Within r2SCAN with spin–orbit coupling, Hf2Y2O5Se2 (I4/mmm) is found to have a valence-band spin-splitting energy of 0.00 meV, a spin-splitting parameter α of the valence band of 0.00 eV Å, a spin splitting Δ_CB of 0.00 meV and a conduction-band spin-splitting coefficient α of 0.00 eV Å.